DFT results

## SrAgP3O9 (P-1)
r²SCAN + spin-orbit coupling results
valence-band spin splitting: 0.00 meV
coefficient α of the SOC-induced valence-band spin splitting: 0.00 eV Å
magnitude of the conduction-band spin splitting: 0.00 meV
linear spin-splitting coefficient of the conduction band: 0.00 eV Å

## Sn<sub>6</sub>GeF<sub>16</sub> (#15)
r²SCAN + spin-orbit coupling results
valence-band spin splitting: 0.00 meV
coefficient α of the SOC-induced valence-band spin splitting: 0.00 eV Å
magnitude of the conduction-band spin splitting: 0.00 meV
linear spin-splitting coefficient of the conduction band: 0.00 eV Å

## PbGe<sub>3</sub>Br<sub>8</sub> (#166)
r²SCAN + spin-orbit coupling results
valence-band spin splitting: 0.00 meV
coefficient α of the SOC-induced valence-band spin splitting: 0.00 eV Å
magnitude of the conduction-band spin splitting: 0.00 meV
linear spin-splitting coefficient of the conduction band: 0.00 eV Å

## ordered Na<sub>0.5</sub>Li<sub>0.5</sub>AcTe<sub>2</sub> (#10)
r²SCAN + spin-orbit coupling results
valence-band spin splitting: 0.00 meV
coefficient α of the SOC-induced valence-band spin splitting: 0.00 eV Å
magnitude of the conduction-band spin splitting: 0.00 meV
linear spin-splitting coefficient of the conduction band: 0.00 eV Å

## Na2InSbCl6 (R3)
r²SCAN + spin-orbit coupling results
valence-band spin splitting: 0.00 meV
coefficient α of the SOC-induced valence-band spin splitting: 0.07 eV Å
magnitude of the conduction-band spin splitting: 100 meV
linear spin-splitting coefficient of the conduction band: 0.48 eV Å

## C<sub>10</sub>H<sub>11</sub>ClN<sub>2</sub>O<sub>2</sub>S (#2)
r²SCAN + spin-orbit coupling results
valence-band spin splitting: 0.00 meV
coefficient α of the SOC-induced valence-band spin splitting: 0.00 eV Å
magnitude of the conduction-band spin splitting: 0.00 meV
linear spin-splitting coefficient of the conduction band: 0.00 eV Å

## indium molybdenum oxide In<sub>2</sub>MoO<sub>6</sub> (#136)
r²SCAN + spin-orbit coupling results
valence-band spin splitting: 0.00 meV
coefficient α of the SOC-induced valence-band spin splitting: 0.00 eV Å
magnitude of the conduction-band spin splitting: 0.00 meV
linear spin-splitting coefficient of the conduction band: 0.00 eV Å

## thallium zinc indium chloride TlZnInCl<sub>6</sub> (#149)
r²SCAN + spin-orbit coupling results
valence-band spin splitting: 3 meV
magnitude of the conduction-band spin splitting: 170 meV

## Cs<sub>2</sub>Al<sub>2</sub>O<sub>3</sub>F<sub>2</sub> (#12)
r²SCAN + spin-orbit coupling results
valence-band spin splitting: 0.00 meV
coefficient α of the SOC-induced valence-band spin splitting: 0.00 eV Å
magnitude of the conduction-band spin splitting: 0.00 meV
linear spin-splitting coefficient of the conduction band: 0.00 eV Å

## Cs2Hg3I8·H2O (Cm)
r²SCAN + spin-orbit coupling results
valence-band spin splitting: 0.00 meV
coefficient α of the SOC-induced valence-band spin splitting: 0.06 eV Å
magnitude of the conduction-band spin splitting: 15 meV
linear spin-splitting coefficient of the conduction band: 0.31 eV Å

## ZnSn(SO4)3 (R3c)
r²SCAN + spin-orbit coupling results
valence-band spin splitting: 0.00 meV
magnitude of the conduction-band spin splitting: 0.00 meV

## yttrium niobium nitride YNbN<sub>2</sub> (#194)
r²SCAN + spin-orbit coupling results
valence-band spin splitting: 0.00 meV
coefficient α of the SOC-induced valence-band spin splitting: 0.00 eV Å
magnitude of the conduction-band spin splitting: 0.00 meV
linear spin-splitting coefficient of the conduction band: 0.00 eV Å

## cadmium indium bromide Cd<sub>3</sub>In<sub>2</sub>Br<sub>8</sub> (#12)
r²SCAN + spin-orbit coupling results
valence-band spin splitting: 0.00 meV
coefficient α of the SOC-induced valence-band spin splitting: 0.00 eV Å
magnitude of the conduction-band spin splitting: 0.00 meV
linear spin-splitting coefficient of the conduction band: 0.00 eV Å

## La<sub>2</sub>O<sub>2</sub>Te (#194)
r²SCAN + spin-orbit coupling results
valence-band spin splitting: 0.00 meV
coefficient α of the SOC-induced valence-band spin splitting: 0.00 eV Å
magnitude of the conduction-band spin splitting: 0.00 meV
linear spin-splitting coefficient of the conduction band: 0.00 eV Å

## lead zirconium oxide PbZrO<sub>3</sub> (#14)
r²SCAN + spin-orbit coupling results
valence-band spin splitting: 0.00 meV
coefficient α of the SOC-induced valence-band spin splitting: 0.00 eV Å
magnitude of the conduction-band spin splitting: 0.00 meV
linear spin-splitting coefficient of the conduction band: 0.00 eV Å

## calcium indium nitride Ca<sub>6</sub>InN<sub>5</sub> (#193)
r²SCAN + spin-orbit coupling results
valence-band spin splitting: 0.00 meV
coefficient α of the SOC-induced valence-band spin splitting: 0.00 eV Å
magnitude of the conduction-band spin splitting: 0.00 meV
linear spin-splitting coefficient of the conduction band: 0.00 eV Å